Computed values

[r2SCAN meta-GGA] Y5Ge3O (P63/mcm, #193): Y 4d projected DOS at the Fermi level (states/eV per Y atom) = 0.54, Ge 4s projected DOS at the Fermi level (states/eV per Ge atom) = 0.003, Ge 4p projected DOS at the Fermi level (states/eV per Ge atom) = 0.046, O 2p projected DOS at the Fermi level (states/eV per O atom) = 0.032